| compound | symmetry | system | functional | mean outward relaxation of the nearest neighbours around the defect [angstrom] | largest host-atom relaxation distance [angstrom] |
|---|---|---|---|---|---|
| zinc blende GaSb | - | neutral V_Ga center, 32-atom supercell | DFT (PBE) | -0.364 | 0.364 |
| VTiSi2 | Pmmm | neutral Ti vacancy, 32-atom cell | DFT (PBE) | -0.079 | 0.130 |
| β-Si3N4 | - | neutral V_Si center, 28-atom supercell | DFT (PBEsol) | 0.109 | 0.163 |
| copper aluminum titanium oxide (CuAlTi2O6) | No. 146 | neutral V_Al center, 40-atom supercell | DFT (PBEsol) | 0.192 | 0.242 |